[WC] orthorhombic Ca2 Co1 Ni1 P4 Pd2 [C222]: magnetic moment = 0.10 Bohr magnetons per atom
[HSE06 hybrid DFT] tetragonal As1 B3 N2 [I-4m2], external pressure of 2.5 GPa: theoretical electronic band gap = 1.72 eV